Calculated properties

1. amorphous InGaZnO4, metal atom (of those within 4 Å) whose 1s level changes most at an O vacancy (charge +2): r2SCAN ΔSCF (remark: not checked against measurements; a learned potential made the glass; without the cell's charged background, about 0.2 eV higher per unit of positive charge; some sites include a lasting rearrangement of the glass) core-level In 3d binding-energy shift (relative to its element's mean in the defect-free film, mean over the 8 sites where it's bonded to 4 O) 0.51 eV, core-level In 3d binding-energy shift (relative to its element's mean in the defect-free film, mean over the 13 sites where it's bonded to 5 O) 0.36 eV, core-level Zn 2p binding-energy shift (relative to its element's mean in the defect-free film, mean over 32 sites where that is Zn) 0.52 eV, core-level Zn 2p binding-energy shift (relative to its element's mean in the defect-free film, lowest of 32 sites where that is Zn) -0.75 eV, core-level Zn 2p binding-energy shift (relative to its element's mean in the defect-free film, highest of 32 sites where that is Zn) 1.21 eV, core-level Zn 2p binding-energy shift (relative to its element's mean in the defect-free film, mean over the 12 sites where it's bonded to 3 O) 0.81 eV
2. a-SiO₂ with an OH site density of 4.1 sites/nm², bis(ethylcyclopentadienyl)ruthenium adsorbed on a full inhibitor layer of tris(dimethylamino)(methyl)silane (bound by SiMe(NMe2)3 + H* → SiC5H15N2* + C2H7N; 1.4 per nm²), 1.45 nm² cell, gas at 10 Pa: transition-state theory on rev-vdW-DF2//r2SCAN+rVV10 (remark: not checked against measurements; one patch of a glass that a learned potential made; the slab has a lower form; with estimated vibrations) log10 of the equilibrium fractional coverage by the intact molecule, ignoring reactions (250 °C) -7.4